According to harmonic transition-state theory on optB88-vdW//rev-vdW-DF2, H<sub>2</sub>* dissociation to 2 H* on N(CH<sub>3</sub>)<sub>2</sub>/Mo(110) at a coverage of 4.5 N(CH<sub>3</sub>)<sub>2</sub>/nm² (periodic surface cell of 1.12 square nanometres) (remark: the same calculation in rev-vdW-DF2 missed its lab check on clean surfaces' barriers; the layer rearranges into a higher form than its reference, and a lower one may exist; any barrier to entering the layer is left out; no saddle, as the path falls straight to the products) has a log10 γ (reaction probability per gas-phase collision with the surface, no blocking by the layer, 300 °C) of -1.4. According to harmonic transition-state theory on rev-vdW-DF2, the reaction chd* → cyclo[CH<sub>2</sub>CHCHCHCHCH]* + H* on Rh(111) precovered with 3.0 PF<sub>3</sub> per nm² (1.01 nm² cell, chd: 1,3-cyclohexadiene) (remark: this method missed its lab check on clean surfaces' barriers; any barrier to entering the layer is left out; the saddle is mainly another motion than the bond's breaking; may be too fast, as any rise to the separated fragments isn't counted) has a log10 γ (reaction probability per gas-phase collision with the surface, no blocking by the layer, 300 °C) of 0.0. At the harmonic transition-state theory on rev-vdW-DF2 level, N<sub>2</sub>H<sub>4</sub>* → NH<sub>2</sub>NH* + H* on Ru(0001) with 1.3 chd per nm² (1.59 nm² cell, chd: 1,3-cyclohexadiene) (remark: this method missed its lab check on clean surfaces' barriers; the search may have missed a lower arrangement of the layer; any barrier to entering the layer is left out) shows a log10 γ (reaction probability per gas-phase collision with the surface, no blocking by the layer, 300 °C) of 0.0. At the harmonic transition-state theory on RPBE//rev-vdW-DF2 level, the reaction Ir(C2H4)2(acac)* → Ir(C2H4)(acac)* + C2H4* on Ir(211) precovered with 7.7 O per nm² (1.82 nm² cell, acac: acetylacetonate) (remark: DFT didn't follow the whole path; may be too fast, as any rise to the separated fragments isn't counted) shows a log10 γ (reaction probability per gas-phase collision with the surface, no blocking by the layer, 300 °C) of -17.7. At the harmonic transition-state theory on RPBE//rev-vdW-DF2 level, the reaction TiCpCl3* → Ti(cyclo[CCHCHCHCH])Cl3* + H* on Si-terminated C54-TiSi2(111) precovered with 13.9 H per nm² (periodic surface cell of 1.36 square nanometres) (remark: the surface itself rearranges; the layer rearranges into a higher form than its reference, and a lower one may exist; may include a further rebuilding of the surface; no saddle was found on the path; may be too fast, as any rise to the separated fragments isn't counted) shows a log10 γ (reaction probability per gas-phase collision with the surface, no blocking by the layer, 300 °C) of -22.9. According to harmonic transition-state theory on RPBE//rev-vdW-DF2, SiHCl<sub>3</sub>* → SiHCl<sub>2</sub>* + Cl* on I-precovered, Si-terminated tetragonal MoSi<sub>2</sub>(112) (5.6 I/nm²) (periodic surface cell of 1.24 square nanometres) (remark: the barrier may be too high, as the path starts above the reactants' lowest state; the surface itself rearranges; the layer rearranges into a higher form than its reference, and a lower one may exist; the search may have missed a lower arrangement of the layer) has a log10 γ (reaction probability per gas-phase collision with the surface, no blocking by the layer, 300 °C) of -31.7. According to harmonic transition-state theory on optB88-vdW//rev-vdW-DF2, Si<sub>3</sub>H<sub>8</sub>(ads) → SiH<sub>3</sub>SiH<sub>2</sub>SiH<sub>2</sub>(ads) + H(ads) on Mo<sub>3</sub>Si(110) (Si termination, O precoverage 17.0 nm⁻²) (periodic surface cell of 1.35 square nanometres) (remark: the same calculation in rev-vdW-DF2 missed its lab check on clean surfaces' barriers; the layer has a lower arrangement that the search missed; the surface itself rearranges; counts from the reactant's rearranged layer; the top may be too high, as its layer is in a higher form than the reactant's; the search may have missed a lower arrangement of the layer; may include a further rebuilding of the surface; a lower path, on which other bonds change too, may exist) has a log10 γ (reaction probability per gas-phase collision with the surface, no blocking by the layer, 300 °C) of -8.7. According to harmonic transition-state theory on RPBE//rev-vdW-DF2, the transfer of one chlorine atom from Si<sub>2</sub>Cl<sub>6</sub>* to the surface, leaving SiCl<sub>2</sub>SiCl<sub>3</sub>*, on NiSi(111) (Ni/Si-terminated, 1.7 preadsorbed CH<sub>2</sub>CHCH<sub>2</sub>/nm²) (periodic surface cell of 1.16 square nanometres) (remark: may be too fast, as any rise to the separated fragments isn't counted) has a log10 γ (reaction probability per gas-phase collision with the surface, no blocking by the layer, 300 °C) of -18.7. At the harmonic transition-state theory on r2SCAN+rVV10//rev-vdW-DF2 level, the splitting of adsorbed TaF<sub>5</sub> into adsorbed TaF<sub>4</sub> and one fluorine adatom on Si-terminated TaSi<sub>2</sub>(10-12) with silicon predeposited at an areal density of 15.7 atoms/nm² (periodic surface cell of 1.53 square nanometres) (remark: the same calculation in rev-vdW-DF2 missed its lab check on clean surfaces' barriers; the layer has a lower arrangement that the search missed; the surface itself rearranges; the layer is metastable) shows a log10 of the fraction of gas-phase collisions with the surface that lead to reaction at 300 °C of 0.0. At the harmonic transition-state theory on RPBE//rev-vdW-DF2 level, the reaction Co(iPr-dad)2* → Co(CH3CH(CH3)NCHCNCH(CH3)CH3)(iPr-dad)* + H* on Co/Si-terminated CoSi(100) precovered with 1.9 N(CH3)2 per nm² (1.56 nm² cell, iPr-dad: 1,4-diisopropyl-1,4-diazabutadiene) (remark: any barrier to entering the layer is left out; may be too fast, as any rise to the separated fragments isn't counted) shows a log10 γ (reaction probability per gas-phase collision with the surface, no blocking by the layer, 300 °C) of -31.1. At the harmonic transition-state theory on r2SCAN+rVV10//rev-vdW-DF2 level, cleavage of WBr₅* into WBr₄* + Br* on a tetragonal WSi₂(112) slab terminated by Si and pre-covered by 4.8 CH₃ per nm² (slab area 1.24 × 10⁻¹⁴ cm² per cell) (remark: the same calculation in rev-vdW-DF2 missed its lab check on clean surfaces' barriers; the surface itself rearranges; the layer rearranges into a higher form than its reference, and a lower one may exist; any barrier to entering the layer is left out; may be too fast, as any rise to the separated fragments isn't counted) shows a log10 γ (reaction probability per gas-phase collision with the surface, no blocking by the layer, 300 °C) of -0.8. At the harmonic transition-state theory on RPBE//rev-vdW-DF2 level, SiH<sub>3</sub>N(CH<sub>3</sub>)<sub>2</sub>* → N(CH<sub>3</sub>)<sub>2</sub>* + SiH<sub>3</sub>* on Si-terminated NbSi<sub>2</sub>(10-12) with 7.8 CH<sub>3</sub> nm⁻² preadsorbed (periodic surface cell of 1.53 square nanometres) (remark: the saddle has no imaginary mode on a rigid slab; the surface itself rearranges; the layer rearranges into a higher form than its reference, and a lower one may exist; may include a further rebuilding of the surface; may be too fast, as any rise to the separated fragments isn't counted) shows a log10 γ (reaction probability per gas-phase collision with the surface, no blocking by the layer, 300 °C) of -32.2. According to harmonic transition-state theory on optB88-vdW//rev-vdW-DF2, the reaction SiH2I2* → SiH2I* + I* on Si-terminated PtSi(011) (axes b < a < c) precovered with 6.3 I per nm² (periodic surface cell of 1.58 square nanometres) (remark: the same calculation in rev-vdW-DF2 missed its lab check on clean surfaces' barriers; the barrier may be too high, as the path starts above the reactants' lowest state; the layer rearranges into a higher form than its reference, and a lower one may exist) has a log10 γ (reaction probability per gas-phase collision with the surface, no blocking by the layer, 300 °C) of -16.0.